Zr6CoAl2 (P-62m): calculated and measured properties

Lattice constant a
- calculated, GGA-PBEsol: 7.852 Å
- measured: 7.93 Å (β1-K2UF6 type, X-ray powder diffraction)

Density
- calculated, GGA-PBEsol: 6.24 g/cm³
- calculated, r2SCAN meta-GGA: 6.04 g/cm³
- measured: 6.08 g/cm³ (β1-K2UF6 type, X-ray density, X-ray powder diffraction)

Lattice constant c
- calculated, GGA-PBEsol: 3.285 Å
- measured: 3.31 Å (β1-K2UF6 type, X-ray powder diffraction)